Simulation summary

Calculations on P substituting for S (3-fold site) in LiMn3S4F2 (space group P-3m1) (1 in 12) with HSE (remark: doubtful: it includes the strain energy of another functional's geometry) yield a substitutional energy of 1.73 eV.
With r²SCAN, we obtain for a platinum atom occupying a cobalt lattice site (Pt(Co)) (next to 4 Mn and 8 Ni) in Co2FeMnNi4 (space group P4/mmm, No. 123) (1 in every 8 substituted) a substitutional energy of -0.80 eV.
Calculations on Pb substituting for Sb in Y5Sb3 (space group P63/mcm) (1 in 12) with OFR2 (remark: doubtful: it includes the strain energy of another functional's geometry) yield a substitutional energy of 1.01 eV.
Calculations on a gold atom occupying a gallium lattice site (Au(Ga)) (site 1 of 2) in monoclinic gallium(III) sulfide (1 in every 24 substituted) with BLYP (remark: doubtful: it includes the strain energy of another functional's geometry) yield a substitutional energy of 3.00 eV.
Calculations on a phosphorus atom occupying a sulfur lattice site (P(S)) (site 2 of 2) in AsGaS2Y4 (space group P2/m, No. 10) (1 in every 8 substituted) with LDA (remark: doubtful: it includes the strain energy of another functional's geometry) yield a substitutional energy of 1.20 eV.
Calculations on Pt substituting for Ag in Ba3MgAg2 (space group P4/mmm) (1 in 8) with r2SCAN+SOC yield a substitutional energy of -1.00 eV.
With optPBE-vdW, we obtain for a tin atom occupying an indium lattice site (Sn(In)) in B2InO6Sr (space group R-3, No. 148) (1 in every 4 substituted) (remark: doubtful: it includes the strain energy of another functional's geometry) a substitutional energy of -1.83 eV.
Calculations on an indium atom occupying a niobium lattice site (In(Nb)) in niobium tetratelluride (space group C2/c, No. 15) (1 in every 6 substituted) with MS0 (remark: doubtful: it includes the strain energy of another functional's geometry) yield a substitutional energy of 2.23 eV.
Calculations on a bismuth atom occupying a tantalum lattice site (Bi(Ta)) in Ba3O12Ta4 (space group Im-3m, No. 229) (1 in every 8 substituted) with HSE yield a substitutional energy of 5.13 eV.
With GGA-PBEsol, we obtain for a nickel atom occupying a chromium lattice site (Ni(Cr)) in AlCrGa2O6 (space group R3, No. 146) (1 in every 4 substituted) a substitutional energy of 3.16 eV.
With HSE, we obtain for Au substituting for Pt (site 1 of 5) in Pt7Ag5 (space group Pmm2) (1 in 21) a substitutional energy of -0.03 eV.
With MACE-MPA-0 (machine-learned potential), we obtain for a cadmium atom occupying a magnesium lattice site (Cd(Mg)) in ordered MgIn4.5Ga0.5 (space group P4/mmm, No. 123) (1 in every 4 substituted) a substitutional energy of 0.25 eV.